## p(2×1)-O/W(110) (0.5 ML, threefold hollow), surface W atom (bonded to H, O and 10 W; 1.2 Å below the adsorbate-free surface's top heavy atom) beside the adsorbed product of the step H2S → SH* + H* (H2S dissociates at a bond to H), coverage 0.88 per nm²
r2SCAN on r2SCAN+rVV10 geometries results
remark: the product may have lower forms
Q_Bader of W (ground state): 0.55 e
Bader atomic charge q(W) in the core-hole final state, hole charge counted: -0.01 e

## hydroxylated monoclinic HfO₂ (1̄11) facet with 2.3 terminal OH and 2.3 μ-OH groups per nm², W atom (in Cl5W; bonded to 5 Cl, and to O of the surface) of reacted WCl6 (split into Cl5W (on Hf and O) and Cl (on Hf)), coverage 0.76 per nm²
r2SCAN on r2SCAN+rVV10 geometries results
remark: other products may be lower; less sure, as electrons probably drifted into a level that the hole pulls down
Bader atomic charge q(W) in the core-hole final state, hole charge counted: 2.24 e
Bader electrons gained by the adsorbate upon core-hole creation (overestimates the charge transfer): 0.49